DFT results

| Compound | Symmetry | Functional | Result |
|---|---|---|---|
| AlEr2Ge2 | Immm | r²SCAN | cell volume per atom 20.6 Å³ per atom |
| Mo2FeO4 | I41/amd | r2SCAN+U | calculated smallest direct gap 2.60 eV |